Relaxed structures from a DFT study of these cases:
- Al on Si's site with added H near the interface of nitrided SiO2 on the polar faces of 4H-SiC
- Al on Si's site near the interface of nitrided SiO2 on the polar faces of 4H-SiC

They can include metastable forms and reference structures, such as a clean host or a free molecule. Learned potentials proposed many of the starting structures, and made any amorphous part.

A periodic cell (AlC83H4N13O62Si121), relaxed in r2SCAN:
284
Lattice="11.0972 0 0 -0.4268 11.089 0 -0.4669 -0.38 26.8402" pbc="T T T"
C 7.983 0.708 0.543
C 2.023 2.065 0.714
C 3.284 7.294 0.693
C 0.206 7.957 0.68
C 10.126 2.946 0.793
C 6.337 6.523 0.753
N 5.001 1.383 0.923
C 1.212 5.065 0.86
N 8.371 8.794 0.884
N 5.403 9.573 0.867
N 2.448 10.256 0.941
N 10.541 10.978 0.896
N 7.087 3.614 0.962
N 4.188 4.29 0.969
N 9.246 5.832 0.999
Si 9.726 1.142 1.306
Si 6.677 1.908 1.347
Si 5.024 7.86 1.28
Si 1.992 8.557 1.329
Si 10.043 9.296 1.292
Si 7.101 10.014 1.254
Si 1.575 0.33 1.36
Si 3.754 2.594 1.361
Si 0.76 3.339 1.422
Si 8.769 4.143 1.42
Si 5.837 4.784 1.43
Si 2.941 5.521 1.424
Si 8.045 7.084 1.401
Si 4.136 10.764 1.363
Si -0.162 6.26 1.456
C 1.577 0.383 3.25
C 9.681 1.14 3.211
C 6.709 1.862 3.238
C 4.991 7.779 3.198
C 1.991 8.502 3.226
C 10.122 9.246 3.206
C 7.127 10.035 3.186
C 3.712 2.597 3.258
C 0.74 3.342 3.29
C 8.821 4.095 3.285
C 5.851 4.837 3.295
C 2.879 5.569 3.292
C -0.122 6.301 3.304
C 7.977 7.065 3.276
C 4.14 10.739 3.251
Si 8.836 10.493 3.845
Si 6.275 0.147 3.878
Si 3.286 0.875 3.895
Si 0.298 1.607 3.881
Si 8.405 2.36 3.883
Si 5.428 3.097 3.893
Si 2.453 3.834 3.908
Si 10.532 4.578 3.895
Si 7.55 5.338 3.914
Si 4.579 6.069 3.903
Si 1.588 6.792 3.903
Si 9.687 7.547 3.901
Si 6.696 8.304 3.86
Si 3.708 9.012 3.865
Si 0.719 9.741 3.87
C 6.276 0.143 5.782
C 3.292 0.878 5.79
C 0.3 1.614 5.777
C 8.413 2.359 5.779
C 5.439 3.102 5.775
C 2.441 3.837 5.796
C 10.519 4.598 5.764
C 7.548 5.337 5.795
C 4.575 6.068 5.793
C 1.584 6.791 5.795
C 9.685 7.546 5.791
C 6.692 8.289 5.771
C 3.71 9.008 5.775
C 0.725 9.735 5.763
C 8.836 10.487 5.755
Si 0.697 3.374 6.327
Si 1.586 0.364 6.404
Si 9.689 1.116 6.394
Si 6.71 1.866 6.413
Si 3.74 2.605 6.413
Si 8.816 4.097 6.395
Si 5.848 4.831 6.421
Si 2.873 5.564 6.415
Si -0.133 6.313 6.403
Si 7.976 7.058 6.417
Si 4.992 7.788 6.419
Si 2.006 8.512 6.419
Si 10.118 9.264 6.412
Si 7.128 10.004 6.407
Si 4.142 10.733 6.416
H 0.857 2.35 8.242
C 0.581 3.412 8.204
C 1.577 0.282 8.263
C 9.7 1.108 8.278
C 6.741 1.862 8.307
C 3.86 2.637 8.262
C 8.78 4.114 8.273
C 5.851 4.845 8.313
C 2.88 5.544 8.298
C -0.132 6.292 8.287
C 7.983 7.054 8.313
C 4.993 7.777 8.314
C 2.012 8.482 8.321
C 10.114 9.252 8.31
C 7.13 9.995 8.305
C 4.144 10.728 8.317
Si -0.102 -0.117 8.944
Si 8.001 0.624 8.939
Si 5.047 1.371 8.938
Si 9.995 2.865 8.874
Si 7.111 3.606 8.94
Si 1.176 5.095 8.907
Si 9.259 5.812 8.937
Si 6.279 6.555 8.949
Si 8.414 8.773 8.945
Al 2.292 1.912 9.024
Si 4.167 4.326 8.954
Si 3.293 7.264 8.962
Si 0.292 8.013 8.954
Si 5.422 9.495 8.953
Si 2.43 10.201 8.955
C 10.089 2.839 10.719
C 7.996 0.632 10.839
C 5.003 1.366 10.846
C 7.141 3.598 10.839
C 1.171 5.093 10.76
C 9.274 5.801 10.841
C 6.28 6.546 10.848
C 8.419 8.779 10.842
C -0.099 -0.099 10.854
C 2.064 2.058 10.886
C 4.155 4.323 10.871
C 3.284 7.263 10.872
C 0.284 8.011 10.867
C 5.419 9.482 10.856
C 2.429 10.22 10.878
Si 0.743 3.32 11.179
Si 9.716 1.141 11.447
Si 7.993 7.05 11.45
Si 1.598 0.386 11.547
Si 6.708 1.872 11.456
Si 3.72 2.6 11.516
Si 8.868 4.067 11.454
Si 5.87 4.823 11.493
Si 2.853 5.534 11.503
Si -0.118 6.271 11.5
Si 4.99 7.75 11.504
Si 1.99 8.49 11.501
Si 10.125 9.279 11.488
Si 7.125 9.999 11.466
Si 4.145 10.725 11.475
C 0.721 3.339 12.905
C 9.73 1.172 13.347
C 6.691 1.885 13.327
C 8.002 7.059 13.315
C 3.704 2.616 13.42
C 8.901 4.053 13.375
C 5.909 4.833 13.41
C 2.827 5.502 13.442
C 4.971 7.723 13.428
C 1.97 8.484 13.388
C 10.118 9.312 13.401
C 7.115 10.01 13.355
C 4.141 10.713 13.37
C 1.595 0.41 13.537
C -0.126 6.254 13.458
Si 0.361 1.84 13.926
Si 8.412 2.359 13.941
Si 2.213 3.737 13.915
Si -0.377 4.388 13.932
Si 7.663 5.334 13.942
Si 3.687 8.983 13.946
Si 6.261 0.16 13.963
Si 3.341 0.888 14.041
Si 5.435 3.13 14.02
Si 9.68 7.585 13.973
Si 6.702 8.265 13.986
Si 8.81 10.554 13.958
Si 4.554 5.963 14.071
Si 1.57 6.732 14.098
Si 0.722 9.742 14.097
C 0.735 3.303 15.225
H 6.714 8.258 15.467
O 8.401 2.192 15.582
O 7.95 5.457 15.558
O 3.491 8.94 15.571
O 8.565 10.739 15.596
N 6.313 0.409 15.71
O 3.653 0.965 15.666
O 4.554 5.678 15.713
N 9.508 7.777 15.686
N 5.401 3.105 15.782
N 0.741 9.424 15.845
N 1.636 6.793 15.879
Si 7.935 0.755 16.21
Si 5.074 1.466 16.32
H 0.724 3.276 16.315
Si 2.139 8.433 16.314
Si 8.988 6.324 16.45
O 10.357 5.445 16.719
Si -0.619 8.774 16.72
Si 5.019 4.497 16.752
Si 0.614 6.254 17.194
O 6.126 5.178 17.735
O 0.032 7.682 17.745
O 7.929 0.87 17.79
O 3.918 3.932 17.844
O 8.227 6.779 17.772
O 2.602 8.413 17.84
O 9.757 9.688 17.846
O 4.921 1.52 17.938
Si 6.877 6.357 18.541
O 1.165 5.652 18.619
O 5.957 7.683 18.701
O 0.282 0.651 18.837
Si 4.001 2.593 18.768
O 2.52 1.988 18.977
Si 10.011 10.472 19.232
Si 7.625 0.389 19.293
O 6.03 10.346 19.339
Si 2.472 8.853 19.375
O 2.075 10.419 19.38
Si 1.724 0.739 19.578
O 9.006 -0.238 19.811
Si 5.538 8.842 19.755
O 7.435 5.818 19.951
Si 0.686 6.375 20.034
O 3.95 8.781 20.015
O 10.144 6.219 20.125
O 1.436 7.834 20.108
O 7.411 1.74 20.15
O 4.626 2.821 20.232
O -0.376 9.805 20.568
Si 8.807 5.526 20.762
O 8.928 3.898 20.876
O 1.418 0.862 21.18
O 6.233 8.447 21.153
Si 7.92 2.714 21.353
O 1.195 5.644 21.394
Si 5.129 2.621 21.751
Si 0.209 10.67 21.835
O 6.55 3.387 21.92
O 5.434 1.075 22.155
O 8.576 6.147 22.227
O 7.588 10.432 22.168
O 8.657 1.839 22.506
Si 6.603 9.208 22.513
O 10.524 0.039 22.78
O 3.985 3.122 22.761
O 1.263 9.902 22.8
Si 8.97 0.329 23.007
Si 1.293 5.783 22.997
O 5.302 9.81 23.254
O 2.344 6.926 23.441
Si 5.275 0.24 23.533
Si 7.728 6.616 23.497
O 7.335 8.17 23.465
O 1.831 4.377 23.558
O 6.395 5.71 23.663
O -0.101 6.131 23.727
O 3.714 0.23 23.87
Si 3.184 3.665 24.045
Si 2.034 10.359 24.159
O 8.622 0.013 24.575
O 4.587 7.323 24.688
O 6.137 0.871 24.775
O 4.2 4.684 24.786
Si 5.295 5.868 24.826
O 8.633 6.535 24.814
Si 2.99 7.527 24.787
O 2.572 9.062 24.934
O 1.501 0.133 25.124
O 2.648 2.535 25.072
Si 10.125 6.055 25.09
O -0.056 2.161 25.203
O 8.266 2.372 25.344
Si 7.597 0.869 25.511
O 9.983 4.472 25.456
Si 1.42 1.655 25.678
Si 9.732 2.914 25.814
O 2.527 6.703 26.116
O -0.286 7.153 26.11
O 6.132 5.875 26.203
H 0.792 4.688 26.61

A periodic cell (AlC83H4N13O62Si121), relaxed in r2SCAN:
284
Lattice="11.0972 0 0 -0.4268 11.089 0 -0.4669 -0.38 26.8402" pbc="T T T"
C 7.981 0.706 0.542
C 2.021 2.063 0.712
C 3.282 7.292 0.691
C 0.204 7.955 0.677
C 10.124 2.945 0.791
C 6.335 6.52 0.752
N 4.999 1.381 0.921
C 1.21 5.063 0.858
N 8.368 8.791 0.882
N 5.4 9.57 0.866
N 2.445 10.255 0.939
N 10.539 10.977 0.892
N 7.085 3.611 0.962
N 4.186 4.288 0.97
N 9.243 5.83 0.998
Si 9.724 1.14 1.304
Si 6.675 1.906 1.347
Si 5.022 7.857 1.279
Si 1.99 8.555 1.327
Si 10.04 9.294 1.288
Si 7.098 10.012 1.252
Si 1.572 0.329 1.358
Si 3.752 2.592 1.36
Si 0.758 3.337 1.42
Si 8.767 4.141 1.419
Si 5.835 4.781 1.431
Si 2.939 5.519 1.423
Si 8.042 7.081 1.399
Si 4.134 10.762 1.361
Si -0.164 6.258 1.453
C 1.573 0.381 3.248
C 9.679 1.139 3.208
C 6.706 1.86 3.238
C 4.988 7.777 3.197
C 1.989 8.5 3.223
C 10.118 9.245 3.201
C 7.124 10.033 3.183
C 4.137 10.737 3.249
C 3.709 2.594 3.257
C 0.739 3.341 3.289
C 8.819 4.093 3.284
C 5.849 4.833 3.297
C 2.877 5.567 3.291
C -0.125 6.3 3.302
C 7.973 7.062 3.274
Si 8.833 10.492 3.842
Si 6.272 0.144 3.877
Si 3.283 0.872 3.893
Si 0.295 1.607 3.878
Si 8.403 2.358 3.883
Si 5.425 3.094 3.895
Si 2.452 3.833 3.907
Si 10.53 4.577 3.893
Si 7.549 5.333 3.916
Si 4.578 6.066 3.904
Si 1.585 6.79 3.901
Si 9.682 7.547 3.897
Si 6.694 8.302 3.858
Si 3.705 9.009 3.863
Si 0.715 9.738 3.866
C 6.274 0.141 5.781
C 3.287 0.873 5.789
C 0.298 1.615 5.774
C 8.412 2.356 5.778
C 5.434 3.097 5.779
C 2.442 3.836 5.795
C 10.519 4.599 5.761
C 7.55 5.329 5.8
C 4.575 6.065 5.794
C 1.581 6.791 5.793
C 9.677 7.548 5.783
C 6.69 8.287 5.769
C 3.707 9.005 5.773
C 0.719 9.731 5.757
C 8.833 10.487 5.752
Si 0.695 3.375 6.324
Si 1.578 0.359 6.398
Si 9.69 1.115 6.391
Si 6.709 1.863 6.412
Si 3.735 2.597 6.416
Si 8.825 4.091 6.397
Si 5.848 4.825 6.422
Si 2.871 5.565 6.414
Si -0.14 6.323 6.398
Si 7.972 7.054 6.415
Si 4.991 7.786 6.418
Si 2.003 8.512 6.417
Si 10.112 9.264 6.408
Si 7.126 10.003 6.405
Si 4.139 10.73 6.415
C 1.559 0.239 8.248
H 1.736 3.255 8.221
C 0.662 3.491 8.204
C 9.711 1.106 8.275
C 6.737 1.861 8.306
C 3.815 2.617 8.275
C 8.849 4.091 8.277
C 5.86 4.829 8.314
C 2.878 5.555 8.299
C -0.156 6.357 8.28
C 7.976 7.046 8.311
C 4.995 7.778 8.312
C 2.011 8.48 8.32
C 10.099 9.259 8.306
C 7.131 9.997 8.303
C 4.142 10.726 8.316
Si -0.112 -0.126 8.938
Si 8.005 0.628 8.938
Si 5.033 1.371 8.94
Si 10.099 2.828 8.881
Si 7.144 3.595 8.938
Si 1.137 5.194 8.898
Si 9.264 5.816 8.935
Si 6.275 6.548 8.948
Si 8.408 8.769 8.943
Al 2.205 1.836 9.022
Si 4.16 4.316 8.956
Si 3.297 7.269 8.96
Si 0.282 8.044 8.954
Si 5.424 9.497 8.951
Si 2.43 10.19 8.951
C 10.104 2.835 10.723
C 8 0.634 10.838
C 5.005 1.366 10.845
C 7.149 3.597 10.836
C 1.167 5.109 10.754
C 9.276 5.803 10.84
C 6.279 6.544 10.847
C 8.418 8.778 10.841
C -0.1 -0.101 10.852
C 2.057 2.052 10.885
C 4.153 4.322 10.87
C 3.286 7.268 10.87
C 0.283 8.019 10.867
C 5.421 9.484 10.854
C 2.429 10.222 10.877
Si 0.751 3.328 11.178
Si 9.722 1.14 11.448
Si 8.876 4.066 11.448
Si 7.993 7.049 11.448
Si 6.711 1.872 11.453
Si 3.717 2.596 11.507
Si 5.872 4.82 11.489
Si 2.853 5.539 11.499
Si -0.12 6.279 11.504
Si 4.992 7.752 11.503
Si 1.99 8.493 11.501
Si 10.122 9.28 11.49
Si 7.126 10 11.465
Si 4.146 10.726 11.474
Si 1.595 0.383 11.553
C 0.73 3.349 12.904
C 9.734 1.175 13.347
C 6.694 1.886 13.324
C 8.003 7.06 13.314
C 3.705 2.616 13.414
C 8.906 4.054 13.37
C 5.911 4.833 13.406
C 2.829 5.506 13.44
C 4.973 7.725 13.427
C 1.972 8.486 13.388
C 10.118 9.314 13.402
C 7.117 10.012 13.354
C 4.142 10.715 13.369
C 1.595 0.411 13.539
C -0.126 6.259 13.46
Si 0.365 1.846 13.923
Si 8.415 2.361 13.939
Si 2.218 3.741 13.915
Si -0.374 4.392 13.931
Si 7.666 5.334 13.938
Si 3.689 8.985 13.945
Si 6.262 0.162 13.961
Si 3.342 0.889 14.039
Si 5.436 3.13 14.016
Si 9.68 7.587 13.974
Si 6.704 8.266 13.984
Si 8.812 10.557 13.959
Si 4.557 5.965 14.067
Si 1.572 6.735 14.098
Si 0.722 9.743 14.099
C 0.738 3.306 15.224
H 6.716 8.26 15.466
O 8.402 2.194 15.58
O 7.953 5.455 15.555
O 3.492 8.941 15.57
O 8.566 10.741 15.596
N 6.314 0.411 15.708
O 3.653 0.967 15.664
O 4.557 5.679 15.709
N 9.508 7.778 15.687
N 5.4 3.106 15.778
N 0.741 9.424 15.846
N 1.637 6.794 15.879
Si 7.936 0.758 16.209
Si 5.074 1.467 16.318
H 0.725 3.275 16.314
Si 2.14 8.435 16.314
Si 8.989 6.323 16.448
Si 5.019 4.498 16.748
O 10.359 5.446 16.717
Si -0.619 8.774 16.721
Si 0.615 6.255 17.193
O 6.126 5.178 17.732
O 0.032 7.682 17.745
O 7.928 0.872 17.789
O 3.917 3.933 17.841
O 8.229 6.776 17.771
O 2.602 8.416 17.841
O 9.755 9.687 17.846
O 4.923 1.522 17.936
Si 6.878 6.355 18.539
O 1.165 5.653 18.618
O 5.959 7.683 18.699
O 0.286 0.649 18.833
Si 4.002 2.594 18.766
O 2.521 1.988 18.977
Si 10.011 10.473 19.231
Si 7.626 0.391 19.292
O 6.033 10.346 19.338
Si 2.474 8.853 19.375
O 2.078 10.42 19.384
Si 1.726 0.739 19.578
O 9.008 -0.233 19.81
Si 5.54 8.841 19.753
O 7.435 5.816 19.95
Si 0.686 6.375 20.033
O 3.952 8.78 20.014
O 7.41 1.742 20.15
O 10.144 6.219 20.124
O 1.437 7.834 20.108
O 4.627 2.823 20.23
O -0.376 9.805 20.567
Si 8.807 5.527 20.761
O 8.928 3.898 20.877
O 1.416 0.864 21.179
O 6.236 8.445 21.151
Si 7.92 2.714 21.353
O 1.195 5.644 21.393
Si 5.128 2.621 21.749
Si 0.209 10.671 21.834
O 6.549 3.386 21.921
O 5.432 1.075 22.152
O 8.574 6.149 22.225
O 7.588 10.431 22.167
O 8.656 1.839 22.505
Si 6.602 9.208 22.511
O 10.524 0.038 22.779
O 3.982 3.122 22.759
O 1.262 9.901 22.799
Si 8.969 0.329 23.006
Si 1.292 5.782 22.996
O 5.301 9.809 23.25
O 2.343 6.925 23.44
Si 5.274 0.24 23.53
Si 7.726 6.616 23.496
O 7.334 8.17 23.466
O 1.828 4.376 23.557
O 6.393 5.71 23.661
O -0.103 6.13 23.725
O 3.713 0.229 23.868
Si 3.183 3.664 24.043
Si 2.033 10.358 24.157
O 8.62 0.012 24.574
O 4.586 7.322 24.688
O 6.135 0.87 24.772
O 4.198 4.683 24.783
Si 5.294 5.866 24.825
O 8.631 6.534 24.813
Si 2.989 7.526 24.785
O 2.57 9.061 24.933
O 1.5 0.132 25.122
O 2.647 2.534 25.07
Si 10.123 6.053 25.087
O -0.058 2.159 25.201
O 8.264 2.371 25.343
Si 7.596 0.868 25.509
O 9.981 4.47 25.453
Si 1.419 1.654 25.677
Si 9.73 2.913 25.813
O 2.526 6.701 26.114
O -0.287 7.151 26.107
O 6.129 5.871 26.202
H 0.792 4.687 26.608

A periodic cell (AlC83H4N13O62Si121), relaxed in r2SCAN:
284
Lattice="11.0972 0 0 -0.4268 11.089 0 -0.4669 -0.38 26.8402" pbc="T T T"
C 7.985 0.701 0.539
C 2.025 2.058 0.717
C 6.339 6.515 0.75
C 3.284 7.283 0.704
C 0.207 7.948 0.679
C 10.13 2.939 0.797
N 5.001 1.378 0.927
C 1.214 5.057 0.871
N 8.372 8.787 0.88
N 5.403 9.564 0.863
N 2.448 10.248 0.942
N 10.543 10.971 0.893
N 7.09 3.607 0.962
N 4.188 4.282 0.979
N 9.248 5.825 1
Si 7.102 10.007 1.25
Si 9.727 1.134 1.304
Si 6.681 1.901 1.343
Si 5.026 7.851 1.28
Si 1.992 8.549 1.331
Si 10.044 9.289 1.289
Si 1.575 0.322 1.359
Si 3.754 2.586 1.362
Si 0.762 3.33 1.426
Si 8.771 4.137 1.421
Si 5.841 4.779 1.429
Si 2.94 5.506 1.442
Si 8.046 7.078 1.398
Si 4.137 10.754 1.36
Si -0.162 6.253 1.459
C 1.577 0.375 3.249
C 9.681 1.132 3.207
C 6.713 1.853 3.232
C 4.99 7.769 3.196
C 1.992 8.492 3.225
C 10.123 9.24 3.201
C 7.127 10.028 3.18
C 4.143 10.729 3.246
C 3.714 2.585 3.27
C 0.741 3.331 3.303
C 8.823 4.089 3.286
C 5.855 4.832 3.294
C 2.875 5.542 3.327
C -0.123 6.293 3.309
C 7.978 7.06 3.272
Si 8.836 10.486 3.843
Si 6.278 0.139 3.876
Si 3.289 0.857 3.89
Si 0.293 1.595 3.882
Si 8.409 2.353 3.883
Si 5.443 3.091 3.882
Si 2.445 3.797 3.908
Si 10.531 4.572 3.904
Si 7.555 5.334 3.916
Si 4.586 6.062 3.909
Si 1.583 6.788 3.911
Si 9.686 7.544 3.902
Si 6.698 8.299 3.859
Si 3.709 9.003 3.864
Si 0.719 9.733 3.87
C 8.836 10.483 5.749
C 6.28 0.141 5.778
C 3.298 0.872 5.78
C 0.297 1.61 5.77
C 8.424 2.356 5.776
C 5.482 3.105 5.759
C 2.452 3.87 5.836
C 10.509 4.604 5.771
C 7.551 5.339 5.794
C 4.587 6.075 5.792
C 1.579 6.806 5.796
C 9.684 7.549 5.785
C 6.696 8.29 5.766
C 3.71 9.005 5.771
C 0.725 9.741 5.756
Si 1.581 0.364 6.419
Si 9.687 1.105 6.402
Si 6.735 1.855 6.421
Si 3.869 2.528 6.418
Si 0.581 3.341 6.413
Si 8.808 4.097 6.41
Si 5.859 4.839 6.429
Si 2.889 5.634 6.431
Si -0.139 6.325 6.417
Si 7.978 7.061 6.421
Si 5.001 7.796 6.424
Si 2.003 8.528 6.428
Si 10.118 9.265 6.415
Si 7.132 10.002 6.41
Si 4.15 10.721 6.421
H 2.363 3.453 6.868
C 3.82 2.627 8.249
C 0.67 3.402 8.247
C 1.566 0.285 8.254
C 9.697 1.109 8.274
C 6.725 1.862 8.306
C 8.812 4.099 8.277
C 5.857 4.84 8.309
C 2.877 5.562 8.294
C -0.143 6.331 8.286
C 7.978 7.053 8.31
C 4.993 7.783 8.311
C 2.011 8.5 8.322
C 10.106 9.259 8.305
C 7.128 9.999 8.301
C 4.141 10.73 8.311
Si -0.105 -0.111 8.931
Si 7.999 0.632 8.94
Si 5.009 1.374 8.942
Al 2.033 2.067 8.894
Si 10.087 2.853 8.869
Si 7.129 3.599 8.94
Si 4.161 4.324 8.942
Si 1.142 5.105 8.885
Si 9.263 5.814 8.935
Si 6.276 6.556 8.949
Si 8.411 8.775 8.943
Si 3.288 7.279 8.964
Si 0.288 8.033 8.954
Si 5.42 9.502 8.952
Si 2.419 10.233 8.953
C 10.092 2.841 10.718
C 1.165 5.105 10.748
C -0.103 -0.094 10.842
C 7.993 0.637 10.835
C 4.999 1.37 10.838
C 2.054 2.066 10.832
C 7.141 3.601 10.833
C 9.272 5.806 10.836
C 6.277 6.549 10.843
C 8.417 8.783 10.837
C 4.149 4.327 10.854
C 3.281 7.272 10.867
C 0.281 8.021 10.863
C 5.417 9.488 10.851
C 2.426 10.229 10.87
Si 0.748 3.325 11.168
Si 9.717 1.147 11.44
Si 6.702 1.876 11.448
Si 8.871 4.067 11.445
Si 7.992 7.053 11.444
Si 1.598 0.407 11.516
Si 3.698 2.597 11.479
Si 5.864 4.823 11.483
Si 2.846 5.539 11.489
Si -0.118 6.277 11.493
Si 4.987 7.756 11.499
Si 1.986 8.501 11.494
Si 10.123 9.288 11.482
Si 7.123 10.004 11.461
Si 4.139 10.731 11.467
C 0.722 3.348 12.895
C 9.729 1.177 13.341
C 6.687 1.889 13.319
C 8 7.064 13.309
C 7.113 10.014 13.349
C 3.698 2.62 13.395
C 8.9 4.058 13.367
C 5.904 4.837 13.399
C 2.826 5.508 13.431
C 4.97 7.728 13.422
C 1.969 8.491 13.382
C 10.115 9.318 13.395
C 4.138 10.719 13.362
C 1.592 0.418 13.519
C -0.129 6.261 13.451
Si 0.361 1.847 13.914
Si 8.41 2.364 13.934
Si 2.212 3.741 13.903
Si -0.377 4.393 13.923
Si 7.661 5.337 13.933
Si 3.685 8.99 13.938
Si 6.257 0.165 13.955
Si 3.335 0.895 14.024
Si 5.426 3.133 14.003
Si 9.678 7.59 13.966
Si 6.7 8.27 13.979
Si 8.809 10.56 13.953
Si 4.551 5.967 14.061
Si 1.568 6.737 14.088
Si 0.72 9.752 14.086
C 0.735 3.309 15.216
H 6.712 8.262 15.461
O 8.395 2.196 15.576
O 7.947 5.461 15.55
O 3.491 8.945 15.564
O 8.561 10.742 15.591
N 6.308 0.412 15.702
O 3.647 0.971 15.652
O 4.553 5.683 15.704
N 9.507 7.782 15.681
N 5.39 3.108 15.768
N 0.74 9.43 15.836
N 1.634 6.798 15.871
Si 7.93 0.758 16.202
Si 5.067 1.469 16.307
H 0.725 3.279 16.306
Si 2.138 8.439 16.304
Si 8.986 6.327 16.441
Si 5.015 4.5 16.741
O 10.356 5.449 16.713
Si -0.619 8.779 16.712
Si 0.613 6.258 17.184
O 6.124 5.177 17.726
O 0.032 7.686 17.739
O 7.925 0.869 17.784
O 3.918 3.935 17.841
O 8.227 6.778 17.767
O 2.6 8.418 17.833
O 9.76 9.692 17.842
O 4.917 1.521 17.927
Si 6.877 6.353 18.532
O 1.163 5.655 18.612
O 5.958 7.679 18.701
O 0.283 0.654 18.841
Si 4.002 2.594 18.761
O 2.521 1.99 18.98
Si 10.012 10.473 19.229
Si 7.624 0.387 19.286
O 6.031 10.342 19.339
Si 2.472 8.852 19.367
O 2.075 10.42 19.381
Si 1.727 0.74 19.578
O 9.006 -0.237 19.807
Si 5.537 8.838 19.752
O 7.436 5.812 19.944
Si 0.686 6.374 20.027
O 3.948 8.779 20.011
O 7.408 1.735 20.15
O 10.145 6.215 20.125
O 1.436 7.834 20.104
O 4.629 2.816 20.228
O -0.377 9.805 20.568
Si 8.806 5.521 20.755
O 8.927 3.893 20.874
O 1.424 0.859 21.182
O 6.229 8.444 21.154
Si 7.92 2.709 21.35
O 1.198 5.644 21.39
Si 5.128 2.613 21.746
Si 0.213 10.668 21.834
O 6.549 3.377 21.923
O 5.426 1.066 22.155
O 8.573 6.139 22.223
O 7.594 10.426 22.167
O 8.658 1.835 22.504
Si 6.607 9.204 22.511
O 10.53 0.039 22.782
O 3.984 3.115 22.759
O 1.263 9.896 22.803
Si 8.974 0.326 23.003
Si 1.292 5.773 22.992
O 5.312 9.805 23.262
O 2.346 6.91 23.45
Si 5.277 0.233 23.535
Si 7.727 6.609 23.493
O 7.341 8.165 23.464
O 1.826 4.365 23.554
O 6.389 5.71 23.66
O -0.102 6.123 23.724
O 3.719 0.212 23.886
Si 3.183 3.659 24.04
Si 2.032 10.346 24.164
O 8.625 0.011 24.572
O 4.582 7.318 24.706
O 6.138 0.872 24.774
O 4.196 4.679 24.784
Si 5.293 5.862 24.826
O 8.631 6.52 24.812
Si 2.983 7.512 24.798
O 2.554 9.044 24.945
O 1.503 0.125 25.13
O 2.651 2.53 25.074
Si 10.126 6.048 25.087
O -0.053 2.154 25.207
O 8.27 2.369 25.349
Si 7.6 0.866 25.506
O 9.992 4.466 25.463
Si 1.424 1.648 25.678
Si 9.736 2.909 25.816
O 2.525 6.683 26.129
O -0.286 7.144 26.11
O 6.133 5.861 26.202
H 0.802 4.685 26.621
